Computed values

Al6Ti7 (R-3m) was studied in r²SCAN, where its Drude plasma energy ħΩ_p equals 2.06 eV, its v_F,rms equals 2.13 ×10⁵ m/s, its ρ·λ equals 26.8 ×10⁻¹⁶ Ω m², its lowest free-carrier plasma energy equals 1.60 eV, its largest principal plasma frequency equals 2.25 eV and its product of resistivity and electron mean free path along the most favourable axis equals 22.1 ×10⁻¹⁶ Ω m².
half-Heusler BiHoPd was studied in r²SCAN, where its reflectivity for light of wavelength 450 nm equals 47 %, its reflectivity for light of wavelength 550 nm equals 48 %, its reflectivity for light of wavelength 633 nm equals 46 % and its reflectivity for light of wavelength 650 nm equals 46 %.
Tl2Ti2O7 (C2/m) was studied in r²SCAN, where its volume equals 14.6 Å³/atom.
Within r²SCAN+U+rVV10, (NH4)2CrCl5·H2O (Pnma) is found to have a total magnetic moment per atom of 0.00 μ_B/atom.
Within r²SCAN, AgAu2Sn4 (C2/m) is found to have a worst-axis ρ_0λ of 20.6 ×10⁻¹⁶ Ω m².
Ni4PtSc5 (P4/mmm) was studied in r²SCAN, where its formation enthalpy equals -0.63 eV/atom.
CCr4Ga2N (P-3m1) was studied in r²SCAN, where its worst-axis ρ_0λ equals 47.0 ×10⁻¹⁶ Ω m².
Re4Xe3O10F14 (P-1) was studied in r²SCAN+rVV10, where its F 2p orbital occupancy per atom equals 5.5 and its occupied F 2p band center relative to the valence band maximum equals -3.76 eV.
Within HSE, AgO8P2Pt (P-1) is found to have a computed energy band gap of 0.00 eV.
Within r²SCAN, metanatrolite (Al2Na2O10Si3) (C2) is found to have an elastic constant C46 of 3.9 GPa.
Within r²SCAN, Ti2NbIn (P4/mmm) is found to have a real part of the dielectric constant at a wavelength of 633 nm of 6.0 and a dielectric loss factor ε″ at 633 nm wavelength of 26.
Within r²SCAN, Sc6SbP2Se3 (C2/m) is found to have a P 3p orbital occupancy per atom of 4.1, an occupied P 3p band center relative to the Fermi level of -3.60 eV, a Se 4p orbital occupancy per atom of 4.8 and an occupied Se 4p band center relative to the Fermi level of -4.66 eV.